α-cristobalite SiO2(101) surface with 4.9 single silanol groups per nm², band of the free O-H stretch of hydrogen-bonded OH2 bonded to La (one mode per cell) at the reacting site after the step La-O-H* + Hf(NMe2)4 → La-O-Hf(NMe2)3* + HNMe2 (earlier: LaCp3 binds at O-H and loses Cp as CpH, then H2O replaces the grafted group's Cp with OH, releasing CpH (twice)), computational cell 1.6 nm² in area by PBEsol (remark: not checked against measurements; another conformer than in r2SCAN+rVV10; other bonds also changed, which the equation doesn't show; the product may have lower forms) -> infrared intensity per cell for polarization perpendicular to the surface 19 km/mol